Computed values

* 6H-SiC (space group P63mc, No. 186), starting from P63mc structure 2: GGA-PBEsol energy relative to zinc blende -1.11 meV atom⁻¹
* wurtzite BP: GGA-PBE energy relative to zinc blende 11.19 meV atom⁻¹
* wurtzite ZnSe: DFT-LDA energy relative to zinc blende 5.16 meV atom⁻¹
* HgS (space group P3121): revPBE (remark: doubtful: it includes the strain energy of another functional's geometry) energy relative to zinc blende 210.2 meV atom⁻¹